{"compound": "InP containing 2×10¹⁴ C atoms/cm³ and strained by +0.6%", "method": "VASP (r2SCAN)", "binding energy [meV]": 37.1, "rms radius [nm]": 2.70, "freeze-out temperature [K]": 58.9}
{"compound": "SnS, doped with 10^19.6 cm⁻³ Na, grown at 550 °C with anion share 1", "method": "HSE (33% exact exchange) defect energies in mass action", "log10 of the holes per cm³": 19.64, "log10 of the compensating charge per cm³": 15.4, "supersaturation [eV]": -0.105}
{"compound": "CdSb2O4", "space_group": "P21/m, no. 11", "method": "HSE06", "theoretical least direct gap [eV]": 3.50}
{"compound": "CrB-type ThRu", "method": "r2SCAN+rVV10", "formation energy [eV/atom]": -0.5, "lab value": "formation enthalpy = -121.8 kJ/mol (orthorhombic, 298 K)"}
{"compound": "LaPtInSn2(112)", "space_group": "P4/nmm, no. 129", "method": "RPBE", "remark": "relaxed again to a volume 8% larger than its try's", "adsorption energy of CH3 by RPBE [eV]": 0.79}
{"compound": "MgRhSi", "space_group": "Pnma, no. 62", "method": "r²SCAN", "density [g/cm³]": 5.62, "energy above competing phases [meV/atom]": -67, "cohesive energy [eV/atom]": 4.69, "states at Fermi level [per eV per atom]": 0.37}
{"compound": "TiIr(111)", "space_group": "Cmcm, no. 63", "method": "PBE", "work function [eV]": 4.4}
{"compound": "0.92 µm of Ga3InAsP3, doped to 1e15 cm⁻³", "method": "VASP (mBJ)", "remark": "an upper limit", "log10 of the tunnelling current at breakdown [A/cm²]": -20}
{"compound": "CH3–Ge2–Br at +2% strain and an electron doping level of 2.5×10¹³ cm⁻²", "method": "VASP (PBE, rigid bands)", "Stark shift of the gap [meV]": -17, "gate voltage [V]": 3.47, "capacitance-equivalent thickness [nm]": 1.86}
{"compound": "ZnTe:As ([As] = 10^17.6 cm⁻³, growth temperature 500 °C, anion share 0.1)", "method": "VASP (PBEsol with hybrid band edges)", "remark": "in holes, at the solubility limit", "log10 of the doping limit per cm³": 18.14}
{"compound": "Si: the Si(001) surface with 2 Br and 1 H added, and 2 Si removed, structure 24d6bf", "method": "Our DFT code (PBEsol)", "energy from the start [eV]": 0.04}
{"compound": "La5Ni2Rh3", "space_group": "Immm, no. 71", "method": "r2SCAN+rVV10", "work function of the lowest termination of the easiest face [eV]": 2.48}
{"compound": "GaAs-based alloy (GaP fraction: 5%, dopant: Be, doping level: 10^16.87/cm³, growth temp.: 720 °C, anion share: 0.4)", "method": "Our DFT code (r2SCAN)", "log10 of the holes per cm³": 16.85}
{"compound": "MgPdF6", "space_group": "R-3, no. 148", "method": "an optimally tuned hybrid (PBE-based, with a spin-orbit correction)", "theoretical excess of the least direct gap over the band gap, by the optimally tuned hybrid [eV]": 0.00}
{"compound": "CsFe(CN)3", "space_group": "Fm-3m", "method": "r2SCAN+rVV10", "density [g/cm³]": 3.26, "cohesive energy [eV/atom]": 5.59}
{"compound": "KCaP", "space_group": "P4/nmm, no. 129", "method": "r2SCAN+U ΔSCF, scaled to measurement", "estimated energy of Eu²⁺'s lowest 4f-5d absorption [eV]": 1.81}
{"compound": "Na2PbCl6", "space_group": "P312, no. 149", "method": "r2SCAN+rVV10", "density [g/cm³]": 3.27, "energy above competing phases [meV/atom]": 37, "cohesive energy [eV/atom]": 2.92}
{"compound": "Sc2O3(01-12)", "space_group": "R-3c, no. 167", "method": "HSE06, with the vacuum from r2SCAN", "ionisation energy by HSE06 [eV]": 6.65, "electron affinity by HSE06 [eV]": 0.62}
{"compound": "CoRh3Ir2P3", "space_group": "Imm2, no. 44", "method": "PBEsol", "density [g/cm³]": 11.58, "states at Fermi level [per eV per atom]": 0.33}
{"compound": "NaSbO3", "space_group": "Fd-3m, no. 227", "system": "ion: Na, by: vacancy, directions: 3", "method": "r2SCAN (on a learned potential's structures, which DFT didn't relax again where its forces were small, with any size correction from that potential's own relaxations)", "migration barrier for Na by vacancies in all three directions [eV]": 0.64}
{"compound": "CaLaRh2Ge2", "space_group": "P4/nmm", "method": "r²SCAN", "density [g/cm³]": 7.00, "energy above competing phases [meV/atom]": 55, "cohesive energy [eV/atom]": 4.97, "states at Fermi level [per eV per atom]": 0.42}
{"compound": "Mg2Ga(112)", "space_group": "I4/mcm, no. 140", "method": "r²SCAN", "work function [eV]": 3.9}
{"compound": "Nb2O4BrCl", "space_group": "P-1, no. 2", "method": "HSE06", "theoretical least direct gap [eV]": 2.73}
{"compound": "Li2Pt(20-21)", "space_group": "P6/mmm, no. 191", "method": "PBE", "surface energy [J/m2]": 0.9}